Formula  Symmetry  Case  Theory  Result
ZrSiTe  P4/nmm  -  DFT (PBE)  density of states within about 0.2 eV of the Fermi energy 0.246 states/eV per atom; polycrystalline shear modulus in the Voigt-Reuss-Hill approximation 34.16 GPa; Hill-averaged Young's modulus 78.82 GPa; elastic tensor component C11 170.9 GPa; elastic tensor component C12 32.52 GPa; elastic tensor component C13 18.50 GPa
TiTaAl₆  P4/mmm  -0.5% biaxial strain parallel to (001)  DFT (PBE)  density of states within about 0.2 eV of the Fermi energy 0.273 states/eV per atom; strain energy 0.815 meV/atom; mean in-plane stress σ∥ (positive = tensile) -1.532 GPa